LAK on r²SCAN geometries predicts that an O atom (bonded to 1 In and 3 Zn; 2.89 Å from the defect) at an O vacancy holding one H (charge -1; as H on metal; the missing O was bonded to 1 Ga and 3 Zn; nearest metals Zn at 2.0 Å, Ga at 2.0 Å, In at 2.1 Å, Zn at 2.8 Å and Ga at 2.9 Å) in amorphous phase of InGaZnO$_{4}$ (3 K/ps quench) (remark: such values missed their lab check; a learned potential made the glass; metals trap two of the electrons, and in HSE06 such forms are almost never as stable as charge +1) has a nuclear quadrupole coupling constant C_Q of ¹⁷O of 1.22 MHz.